First-principles data

We ran r2SCAN meta-GGA on monoclinic calcium copper nitride Ca$_{8}$CuN$_{2}$ (C2/m) and found that its density of electronic states at ε$_{F}$ is 0.49 per eV per atom.
We ran r²SCAN+rVV10 on Fr4FeGa3S8 (P1) and found that its ⟨q$_{Bader}$⟩(Fr) is 0.84 e, its ⟨q$_{Bader}$⟩(Fe) is 1.22 e, its ⟨q$_{Bader}$⟩(Ga) is 1.28 e and its ⟨q$_{Bader}$⟩(S) is -1.05 e.
We ran r²SCAN+rVV10 on orthorhombic Pu$_{2}$OBr$_{8}$ (Immm) and found that its absolute value of the spin moment μ$_{S}$ at the Pu site (SOC included) is 2.77 μB.
When tetragonal intermetallic Y$_{12}$Fe$_{3}$In$_{2}$ (I4/mmm) is calculated with r2SCAN meta-GGA, the net magnetization is 0.00 μB/atom.
When Fr2SeBr4Cl2 (I4/mmm) is calculated with r²SCAN+rVV10, the V$_{zz}$ at the Fr nucleus is -2.23 ×10²¹ V/m², the Fr quadrupolar asymmetry parameter η$_{Q}$ is 0.00, the V$_{zz}$ at the Se nucleus is 8.63 ×10²¹ V/m², the Se quadrupolar asymmetry parameter η$_{Q}$ is 0.00, the V$_{zz}$ at the Br nucleus is 48.1 ×10²¹ V/m² and the Br quadrupolar asymmetry parameter η$_{Q}$ is 0.03.
When tetragonal Ag$_{2}$AlBO$_{4}$ (I-4) is calculated with r2SCAN meta-GGA, the slope of E$_{g}$ versus pressure is 8.2 meV/GPa, the calculated volume deformation potential of the band gap a$_{V}$ is -1.30 eV, the calculated V(∂E$_{g}$^dir/∂V) is -1.30 eV and the K is 159 GPa.
We ran r2SCAN meta-GGA on tetragonal scandium platinum germanide Sc$_{2}$Pt$_{9}$Ge (P4/mmm) and found that its Re(ε) at 633 nm is 13 and its imaginary permittivity ε″ at 633 nm is 29.
We ran r²SCAN+U on triclinic chromium titanium oxide Cr$_{2}$Ti$_{7}$O$_{17}$ (P-1) and found that its single-crystal elastic constant C45 is 17.3 GPa, its single-crystal elastic constant C46 is 16.9 GPa and its single-crystal elastic constant C56 is -22.3 GPa.
When monoclinic intermetallic CoRhIr$_{2}$ (C2/m) is calculated with r2SCAN meta-GGA, the N(E$_{F}$) with SOC is 0.96 per eV per atom and the E$_{coh}$ with spin-orbit coupling is 5.67 eV per atom.
We ran r²SCAN+rVV10 on orthorhombic YTe$_{2}$Se (Cmcm) and found that its cell volume per atom is 27.8 Å³/atom.
When EuNpO4 (R-3m) is calculated with r²SCAN+U, the net magnetization is 1.33 μB/atom.
When tetragonal zirconium manganese phosphide ZrMn$_{4}$P$_{2}$ (P4$_{2}$/mnm) is calculated with r2SCAN meta-GGA, the C$_{abs}$/V of a small sphere in water (400–700 nm) is 13 μm²/μm³ and the C$_{abs}$/V of a small sphere in water (700–1350 nm) is 4.7 μm²/μm³.
We ran r2SCAN meta-GGA on hexagonal yttrium palladium phosphide YPd$_{6}$P$_{4}$ (P-6m2) and found that its 4d-projected electron count per Y site in the occupied bands is 2.1, its occupied Y 4d band center relative to the Fermi level is -3.56 eV, its 4d-projected electron count per Pd site in the occupied bands is 9.2, its occupied Pd 4d band center relative to the Fermi level is -3.91 eV, its 3p-projected electron count per P site in the occupied bands is 3.6 and its occupied P 3p band center relative to the Fermi level is -4.77 eV.
When Y2PtSi2 (P4/mbm) is calculated with r2SCAN meta-GGA, the calculated electronic band gap is 0.00 eV.
We ran r2SCAN meta-GGA on tetragonal potassium iron iridium phosphide KFeIrP$_{2}$ (I-4m2) and found that its net magnetization is 0.00 μB/atom.
When cubic intermetallic FeIr$_{7}$ (Fm-3m) is calculated with r2SCAN meta-GGA, the enthalpy of formation is -0.07 eV per atom.